DFT results

According to SCAN+rVV10, V3MoSi2Ge2 (Pmm2, no. 25) (at the lattice parameters of Ti3MoSi2Ge2) has a DOS near E_F (about ±0.2 eV) of 0.836 states/eV per atom.